DFT results

Calculations on trigonal Ba2CaTe3 (space group P-3m1) (at 300 K) with r²SCAN+rVV10 yield a lattice heat conductivity of 3.9 W/mK, a κ_lat without phonon-isotope scattering of 4.0 W/mK, a lattice thermal conductivity κ_L for 100 nm grains of 2.8 W/mK, a lattice contribution to the thermal diffusivity of 3.7 mm²/s, a C_V of 1.04 MJ/(m³ K) and a specific-heat-weighted anharmonic phonon linewidth in percent of frequency of 1.4.
Calculations on holes in monoclinic DyTiO3Cl (space group C2/m) with r²SCAN+SOC yield a S (900 K, doping 1e+18 cm⁻³) of 835 uV/K, a S (900 K, doping 1e+19 cm⁻³) of 637 uV/K, a S (900 K, doping 1e+20 cm⁻³) of 439 uV/K and a S (900 K, doping 1e+21 cm⁻³) of 241 uV/K.
Calculations on RhTe6I3 (space group R-3c) (at 300 K) with r²SCAN+rVV10 yield a median heat-carrier MFP of 12 nm, a median speed of heat-carrying phonons of 1.3 km/s and a median lifetime of heat-carrying phonons of 12 ps.
With r2SCAN, we obtain for rhombohedral KHoS2 (space group R-3m) a hole Fröhlich polaron binding energy of 82 meV and an electron polaron binding energy (Fröhlich model) of 71 meV.
Calculations on La5Mo4O16 (space group P1) with r²SCAN+U (remark: without LO-TO splitting) yield a highest-frequency Γ mode without LO–TO splitting of 755 1/cm.
Calculations on trigonal Bi4GeTe6S (space group P-3m1) with r²SCAN+rVV10 yield a F_vib(50 K) of 15 meV atom⁻¹, a F_vib(100 K) of 6 meV atom⁻¹, a F_vib(200 K) of -26 meV atom⁻¹, a F_vib(298 K) of -71 meV atom⁻¹, a F_vib(600 K) of -252 meV atom⁻¹ and a F_vib(1000 K) of -552 meV atom⁻¹.
Calculations on holes in hexagonal Rb2ThF6 (space group P-62m) with r²SCAN+SOC (remark: The holes are so heavy that they may hop rather than move in bands, which the calculation assumes) yield a S (900 K, doping 1e+18 cm⁻³) of 904 uV/K, a S (900 K, doping 1e+19 cm⁻³) of 706 uV/K, a S (900 K, doping 1e+20 cm⁻³) of 508 uV/K and a S (900 K, doping 1e+21 cm⁻³) of 310 uV/K.
Calculations on Co3Fe(PO4)4 (space group Pm) with r²SCAN+U and HSE06 yield a C46 of -1.2 GPa.
Calculations on holes in struvite-type KMgAsO4·6H2O with HSE06+SOC (remark: The holes are so heavy that they may hop rather than move in bands, which the calculation assumes) yield a S (600 K, doping 1e+18 cm⁻³) of 877 uV/K, a S (600 K, doping 1e+19 cm⁻³) of 678 uV/K, a S (600 K, doping 1e+20 cm⁻³) of 480 uV/K and a S (600 K, doping 1e+21 cm⁻³) of 281 uV/K.
With r²SCAN+SOC, we obtain for BaNbO3 (space group P63/mmc) (remark: The undoped crystal's own electrons and holes change the coefficient by 10 μV/K or more up to 10¹⁹ per cm³ at 300 K, up to 10²⁰ at 600 K and up to 10²⁰ at 900 K, and the second set's often at heavier doping and lower temperature too. Those values hang on the gap, and on giving electrons and holes the same relaxation time. r2SCAN usually makes a gap too narrow. HSE06 gives these bands a gap of 0.84 eV) an undoped a-axis Seebeck coefficient at room temperature of -210 uV/K, an undoped a-axis Seebeck coefficient at 600 K of -202 uV/K, an undoped a-axis Seebeck coefficient at 900 K of -207 uV/K, a thermopower S (undoped, c direction, 300 K) of 282 uV/K, a thermopower S (undoped, c direction, 600 K) of 234 uV/K and a thermopower S (undoped, c direction, 900 K) of 217 uV/K.
With HSE06, we obtain for BaTmFe4O7 (space group P21) an electronic dielectric constant of 4.40, a real part of the refractive index of 2.10, a birefringence of 0.048, a reflectance R (hν < E_g) of 0.126 and a clamped-ion polarisability of 22.6 Å³ per formula unit.
With r2SCAN, we obtain for Heusler ScPd2Sn a superconducting transition temperature for μ* = 0.10 of 3.5 K and a superconducting transition temperature for μ* = 0.16 of 2.0 K.